First-principles data

Compound & Space group & System & Theory & Remark & Result \\
\hline
Nb3In & P4/mmm & neutral Nb vacancy defect (14-fold site), 32-atom cell, Nb-rich growth conditions & DFT-r2SCAN & - & formation energy 3.00 eV \\
Ru2Ir3Co2(100) surface & C2/m & 13.0 Å thick layer & vdW-DF2 & doubtful: it includes the strain energy of another functional's geometry & surface energy 2.05 J/m² \\
Ca2MgRuO6 & C2/m & - & DFT-HSE06 & doubtful: the average over energy may be far from the value at the Fermi level itself, and can even change the other way & density of states within about 0.4 eV of the Fermi level 0.040 states/eV per atom; spin polarisation near the Fermi level 94.64 % \\
A15 Cr3Si & - & - & optB88-vdW & - & density of states within about 0.4 eV of the Fermi level 0.698 states/eV per atom \\
Zr3Cr2N5(100) surface & C2/m & 4.4 Å thick layer & DFT-r2SCAN & doubtful: the cell isn't fully relaxed & calculated band gap 0.00 eV \\
Ti4CrGe3(101) surface & I4/mcm & 8.8 Å thick layer & DFT-r2SCAN & - & density of states within about 0.2 eV of the Fermi level 0.957 states/eV per atom \\
Zr2CoSi2(010) surface & C2/m & 7.7 Å thick layer & HSE12s & - & density of states within about 0.2 eV of the Fermi level 0.554 states/eV per atom \\
AgSnBi & I4mm & - & DFT (LDA) & doubtful: it includes the strain energy of another functional's geometry & formation energy 0.13 eV per atom \\